crystal; space group; case; method; remark; magnetic moment per atom [Bohr magnetons per atom]; observed
PdNi2; Immm, #71; -0.75% strain applied along the [001] axis; AM05; -; 0.6; -
CeRu2Si2; I4/mmm, #139; -; SCAN; -; 0.2; -
MnFe3Co2Ni2; Fmmm, #69; (001) biaxial strain, ε = +2%; DFT (LDA); -; 2.0; -
Fe3Pt2Pd3Mn4; P2/m; -; DFT (PBEsol); not the ground state; 1.9; -
NaMn4AgO8; Pc, #7; -; DFT (r2SCAN); -; 1.0; -
Bh CoPt; P-6m2, #187; -; optB88-vdW; -; 1.1; CoPt (tetragonal, P4/mmm): saturation moment per atom 1.18 μB
CsCl-type TiAu; -; -; DFT (PBE); -; 0.5; -
RhCoAl2; P4/mmm; -; DFT (LDA); -; 0.0; -
CaFeF4; I4/mcm, #140; -; PBE+U; -; 0.7; -
Co3Fe; C2/m, #12; -; DFT (PBEsol); -; 1.8; -
layered lithium nickelate; R-3m, #166; (0001) biaxial strain, ε = -0.75%; PW91; -; 0.2; -
Cd3MnS4; Pmm2, #25; -; r2SCAN+rVV10; -; 0.0; -